PET-OMAD-S+D3(BJ) (machine-learned potential) run on KSnP (P63mc), on the lattice of KSnAs finished: shear modulus (Hill average) = 16.92 GPa, Young's modulus (Hill average) = 41.34 GPa, elastic constant C11 = 49.62 GPa, elastic constant C12 = 14.70 GPa, elastic constant C13 = 14.63 GPa, elastic constant C33 = 37.61 GPa
PET-OMat-S (machine-learned potential) run on Mo4FeS8 (F-43m) finished: shear modulus (Hill average) = 25.13 GPa, Young's modulus (Hill average) = 68.83 GPa, elastic constant C11 = 111.4 GPa, elastic constant C12 = 75.82 GPa, elastic constant C44 = 31.66 GPa, Poisson's ratio (Hill average) = 0.369
rVV10 run on GeSnS3Se (No. 156) finished: shear modulus (Hill average) = 19.81 GPa, Young's modulus (Hill average) = 50.45 GPa, elastic constant C11 = 111.1 GPa, elastic constant C12 = 38.41 GPa, elastic constant C13 = 16.68 GPa, elastic constant C33 = 33.67 GPa
PET-OMat-S (machine-learned potential) run on InPtZn (Imma) finished: shear modulus (Hill average) = 29.56 GPa, Young's modulus (Hill average) = 80.93 GPa
SevenNet-0+D3(BJ) (machine-learned potential) run on Sc2Sb2Se3Te3 (Cm) finished: shear modulus (Hill average) = 14.53 GPa, Young's modulus (Hill average) = 38.76 GPa, Poisson's ratio (Hill average) = 0.334
PET-OMat-S (machine-learned potential) run on ZrN (Fm-3m), on the lattice of TiN finished: shear modulus (Hill average) = 168.6 GPa, Young's modulus (Hill average) = 464.8 GPa, elastic constant C11 = 1363 GPa, elastic constant C12 = 275.1 GPa, elastic constant C44 = 55.36 GPa, Poisson's ratio (Hill average) = 0.379; vs measured: unstrained ZrN (fcc, Fm-3m): Young's modulus = 510 GPa; unstrained ZrN (rock salt, Fm-3m): shear modulus = 153 GPa (average shear modulus)
PET-OMat-S+D3(BJ) (machine-learned potential) run on GeSSe (No. 186) finished: shear modulus (Hill average) = 20.94 GPa, Young's modulus (Hill average) = 53.17 GPa, elastic constant C11 = 113.0 GPa, elastic constant C12 = 43.43 GPa, elastic constant C13 = 15.41 GPa, elastic constant C33 = 36.68 GPa
MACE-MPA-0 (machine-learned potential) run on Ti4VCN4 (No. 71) finished: shear modulus (Hill average) = 187.6 GPa, Young's modulus (Hill average) = 458.7 GPa, Poisson's ratio (Hill average) = 0.223, longitudinal speed of sound in a polycrystal = 9.808 km/s, transverse speed of sound in a polycrystal = 5.858 km/s, elastic Debye temperature = 913.6 K
ADP (force field) run on TaCu (Pm-3m), started as P4/mmm finished: shear modulus (Hill average) = 126.8 GPa, Young's modulus (Hill average) = 341.3 GPa, energy relative to the CuPt type structure = -147.4 meV/atom, Poisson's ratio (Hill average) = 0.346
optB88-vdW run on ordered SnSe0.75S0.25 (No. 221) finished: shear modulus (Hill average) = 29.42 GPa, Young's modulus (Hill average) = 74.26 GPa, elastic constant C11 = 127.6 GPa, elastic constant C12 = 14.16 GPa, elastic constant C44 = 18.35 GPa, Poisson's ratio (Hill average) = 0.262
DFT-PBEsol run on InGa2AsSb2 (No. 119), lattice fixed to that of InGa2PSb2 finished: shear modulus (Hill average) = 27.37 GPa, Young's modulus (Hill average) = 71.58 GPa, elastic constant C11 = 102.1 GPa, elastic constant C12 = 34.51 GPa, elastic constant C13 = 49.08 GPa, elastic constant C33 = 88.53 GPa
MACE-MPA-0 (machine-learned potential) run on calcium lanthanum zirconium oxide (CaLa2ZrO6) (No. 14) finished: shear modulus (Hill average) = 57.20 GPa, Young's modulus (Hill average) = 149.2 GPa